Computed values

## monoclinic Ca₂Pb₃O₈ in C2/m
DFT-r2SCAN results
net magnetic moment μ: 0.00 μB/atom

## monoclinic ScTi₃N₃ in Cm
DFT-r2SCAN results
net magnetic moment μ: 0.00 μB/atom

## LuHfN2 in R-3m
DFT-r2SCAN results
net magnetic moment μ: 0.00 μB/atom

## monoclinic VWO₄ in Pc
r2SCAN+U results
net magnetic moment μ: 0.50 μB/atom

## hexagonal Zr₄B₆S in P6̄m2
DFT-r2SCAN results
net magnetic moment μ: 0.00 μB/atom

## cubic Y₄PtGa₁₂ in Im3̄m
DFT-r2SCAN results
net magnetic moment μ: 0.00 μB/atom

## tetragonal AgCuZnSiTe₄ in I4̄
r2SCAN+rVV10 results
net magnetic moment μ: 0.00 μB/atom

## monoclinic KB₃S₅ in C2
DFT-r2SCAN results
net magnetic moment μ: 0.00 μB/atom

## Rb2ZrAs2 in P-4m2
r2SCAN+rVV10 results
net magnetic moment μ: 0.00 μB/atom

## cubic NaBaN in P2₁3
DFT-r2SCAN results
net magnetic moment μ: 0.00 μB/atom

## RbRhS2 in R-3m
r2SCAN+rVV10 results
net magnetic moment μ: 0.00 μB/atom

## tetragonal AgMn₂InSe₄ in I4̄
r2SCAN+rVV10 results
net magnetic moment μ: 0.00 μB/atom